Formula  Space group  Functional  States at the Fermi level [per eV per atom]
hexagonal Sc2VB6  P6/mmm  r2SCAN  0.17
cubic Sc6Ir7Ga16  Fm-3m  r2SCAN  0.52
tetragonal Ta2Nb2Ru  I4/mmm  r2SCAN  0.56
cubic Cu4AuBi  F-43m  r2SCAN  0.24
rhombohedral LaCoNi2  R-3m  r2SCAN  0.63
tetragonal HoB2C2  P4/mbm  r2SCAN  0.17
Ti2Ta3Ru  P63/mmc  r2SCAN  0.41
tetragonal Ga4Al  P4/mmm  r2SCAN  0.38
tetragonal NpNiSi3  I4mm  r2SCAN  0.30
As  Im-3m  r2SCAN  0.52
tetragonal Au6AlBi  P4/mmm  r2SCAN  0.34
tetragonal BaPd2InSn  P4/nmm  r2SCAN  0.64
Ag4Au4Ge  I4/mmm  r2SCAN  0.26
Ba2ScSb2  Ibam  r²SCAN+rVV10  0.29
monoclinic Mg4Ag5Au  C2/m  r2SCAN  0.27
hexagonal PuIr6Si4  P-6m2  r2SCAN  0.44
orthorhombic Ba2Au3Ga  Fmmm  r2SCAN  0.66
tetragonal Ti5FeCo4  P4/mmm  r2SCAN  0.54
trigonal TlCrOsO6  P312  r2SCAN  0.33
tetragonal La2MgZrO  P4/mmm  r2SCAN  0.73
orthorhombic CuGe2As3  Imm2  r2SCAN  0.083
cubic VMnFeGe  F-43m  r2SCAN  0.067
LaFeAl  C2/m  r2SCAN  0.40
hexagonal Ti5Bi  P-62m  r2SCAN  0.98
rhombohedral La15Rh5Cd2  R3m  r2SCAN  0.96
Hf4AlP  I422  r2SCAN  0.34
rhombohedral Pt4CuZnAl2  R-3m  r2SCAN  0.41
tetragonal Ba5Ga2Sn  I4/mcm  r2SCAN  0.48
monoclinic Pd8As2S  C2/m  r2SCAN  0.50
rhombohedral Hf2BCl2  R-3m  r²SCAN+rVV10  0.20
rhombohedral YbAu3Ga7  R-3c  r2SCAN  0.47
orthorhombic TiNbO4  Cmmm  r²SCAN+U  0.25